First-principles data

Task: estimate the r2SCAN result for InP (#216) (uniaxial tension along [111] superimposed on a constant hydrostatic pressure of 8 GPa, other stress components relaxed, stress and strain relative to the hydrostatic state).
Answer: interatomic distance of the most elongated In-P neighbor pair at 12.5% strain in tension 2.626 angstrom, interatomic distance of the most elongated In-P neighbor pair at 15% strain in tension 2.674 angstrom, interatomic distance of the most elongated In-P neighbor pair at 17.5% strain in tension 2.731 angstrom, interatomic distance of the most elongated In-P neighbor pair at 20% strain in tension 2.787 angstrom, interatomic distance of the most elongated In-P neighbor pair at 22.5% strain in tension 2.860 angstrom and interatomic distance of the most elongated In-P neighbor pair at 23.8% strain in tension 2.905 angstrom